Within r2SCAN meta-GGA, interstitial O diffusion in Mo in Im-3m (rate-limiting transition state for 3D diffusion, O adjacent to 4 Mo) is found to have a shortest oxygen-molybdenum distance of 1.95 Å, an O offset from the nearest ideal Mo position of 1.73 Å and a jump length λ of the oxygen atom of 1.26 Å.